Simulation summary

Co3PtAl4 in R3, no. 146 by PET-OMat-S (machine-learned potential) => Hill shear modulus 71.16 GPa, VRH Young's modulus 186.2 GPa, maximum phonon frequency at Γ (simulation cell) 394.0 cm⁻¹, mixing enthalpy with respect to P213 PtAl and P213 CoAl 7.129 meV per atom, VRH Poisson's ratio 0.308, longitudinal wave speed cL in a polycrystal 5.758 km s⁻¹
FeNb2O6 (001) surface in C2/m, no. 12, 6.0 Å thick by HISS => electron affinity 1.8 eV
Ba2SrGa (110) surface in P4/mmm, no. 123, 11.6 Å thick by DFT (r2SCAN) => calculated band gap 0.0 eV
YAu2GaAl in P4/nmm, neutral Au vacancy (4-fold site), 30-atom cell by DFT-PBEsol => DOS within ~0.4 eV of EF 0.486 states/eV per atom
Zr3AlC in Cmcm, Hf substituting for Zr (15-fold site), 1 in 18 by DFT (r2SCAN) => substitutional energy 0.0 eV
Sc2NiAs (010) surface in Amm2, no. 38, 9.1 Å thick by DFT-PBEsol => surface formation energy 1.8 J/m2
Au4Si in C2221, (001) surface, 3.9 Å film by DFT (LDA) => DOS within ~0.2 eV of EF 0.287 states/eV per atom
HfCuZn in P-62m, (10-10) surface, 11.7 Å film by hybrid DFT (HSE06) => work function 3.9 eV
Sc2CuGa2 (010) surface in C2/m, no. 12, 4.1 Å thick by hybrid DFT (HSE06) => work function 3.7 eV
1T-TaS2, freestanding sheet, 5L by vdW-DF-cx => DOS within ~0.2 eV of EF 0.542 states/eV per atom
MoNiCu (11-20) surface in P-6m2, no. 187, 4.1 Å thick by hybrid DFT (HSE06) => work function 4.9 eV
ordered GaSe0.5S0.5 in R3m, no. 160, freestanding sheet, 2L by rev-vdW-DF2 (remark: doubtful) => ionization energy 5.7 eV